| Formula | System | Method | Remark | Result |
|---|---|---|---|---|
| Ru(10-10) at a terrace loading of 1.1 O/nm² | etch step *Ru + *O → RuO(g) (the Ru is an adatom, and takes O from the terrace), 0.92 nm² cell | rev-vdW-DF2//r2SCAN+rVV10 | not checked against measurements; a structure isn't fully relaxed; its electronic state is in doubt; r2SCAN+rVV10's magnetism here may be an artefact; the open-shell product is less sure | E_des(product) 6.51 eV |
| H-covered InP(001), 2×2 reconstructed | reaction Zn(CH3)2(g) + H* → ZnCH3* + CH4(g) (exchange with a surface group; the molecule's C atom bonds to the surface group's H atom, and the rest of the molecule stays on the surface) at a surface P atom, one H on each dimer, 1.39 nm² cell | HSE06-D3(BJ)//r2SCAN+rVV10 | not checked against measurements | energy required to desorb the gaseous product 0.18 eV |
| otherwise H-covered Al0.5Ga0.5N(0001) | reaction NH2* + H* → NH3(g) (recombinative desorption) at two neighbouring top atoms (Ga-NH2 and Ga-H), H on three top atoms in four, 1.02 nm² cell | r2SCAN+rVV10 | not checked against measurements; one random arrangement of the alloy; the surface rearranged as it relaxed | ΔE_des (gaseous product) 1.83 eV |
| β-phase Si3N4(0001) at coverages of 6.0 NH2 nm⁻² and 6.0 NH nm⁻² | reaction N-H* + Sn(iPr)(NMe2)3 → N-Sn(iPr)(NMe2)2* + HNMe2 (first ligand exchange), 1.50 nm² cell | RPBE//r2SCAN+rVV10 | not checked against measurements; includes a rearrangement after desorption | ΔE_des (gaseous product) -1.58 eV |